DFT results

We ran r2SCAN+D4 on GaPH3Cl3 (space group No. 186) and found that its lattice energy is 85.0 kJ/mol.

When AlSbCl8 (space group No. 63) is calculated with r2SCAN+D4, the lattice energy is 81.5 kJ/mol.

When diborane (B2H6) (space group No. 14) is calculated with r2SCAN+D4, the lattice energy is 22.8 kJ/mol.

When InI2Br (space group No. 12) is calculated with r2SCAN+rVV10, the lattice energy is 99.4 kJ/mol.

We ran rev-vdW-DF2 on HgH2 (space group Cmc21) and found that its lattice energy is 29.1 kJ/mol.

We ran r2SCAN+rVV10 on Se3I2Br2 (space group No. 2) and found that its lattice energy is 254.0 kJ/mol.

We ran r2SCAN+D4 on HgSi2H6 (space group No. 14) and found that its lattice energy is 71.9 kJ/mol.

We ran r2SCAN+D4 on iodine pentoxide (I4O10) (space group No. 2) and found that its lattice energy is 249.6 kJ/mol.

When Sb3O2ClF4 (space group No. 2) is calculated with r2SCAN+rVV10, the lattice energy is 314.7 kJ/mol.

When iodine trifluoride (IF3) (space group No. 62) is calculated with r2SCAN+D4, the lattice energy is 86.7 kJ/mol.

We ran r2SCAN+D4 on PtP4F12 (space group No. 217) and found that its lattice energy is 86.2 kJ/mol.

We ran r2SCAN+D4 on N2S4O4 (space group No. 1) and found that its lattice energy is 149.1 kJ/mol.

When HgTaBr7 (space group No. 1) is calculated with r2SCAN+D4, the lattice energy is 99.4 kJ/mol.

We ran r2SCAN+D4 on calomel (mercurous chloride) and found that its lattice energy is 148.3 kJ/mol.

We ran r2SCAN+D4 on AuI2Br (space group No. 14) and found that its lattice energy is 145.3 kJ/mol.

When POI2Br (space group No. 2) is calculated with rev-vdW-DF2, the lattice energy is 82.6 kJ/mol.

We ran r2SCAN+D3 on silane (SiH4) (space group No. 217) and found that its lattice energy is 18.4 kJ/mol.

We ran r2SCAN+D4 on antimony pentafluoride (SbF5) (space group No. 12) and found that its lattice energy is 81.7 kJ/mol.

We ran r2SCAN+D4 on mercurous iodide (HgI) (space group No. 139) and found that its lattice energy is 129.7 kJ/mol.

We ran r2SCAN+D4 on PtCOCl2 (space group P-1) and found that its lattice energy is 105.9 kJ/mol.

When cyanogen chloride (CNCl) (space group No. 59) is calculated with r2SCAN+D4, the lattice energy is 43.7 kJ/mol and the lattice energy without the dispersion term is 30.0 kJ/mol.

When AlSO2Cl3 (space group No. 2) is calculated with r2SCAN+D4, the lattice energy is 121.9 kJ/mol.

We ran r2SCAN+rVV10 on TiCCl4F4 (space group No. 2) and found that its lattice energy is 138.2 kJ/mol.

When GeHCl3 (space group No. 62) is calculated with r2SCAN+D4, the lattice energy is 46.7 kJ/mol.